PbAl11Mg17 (Cm) by DFT-r2SCAN => net magnetic moment μ 0.00 μB per atom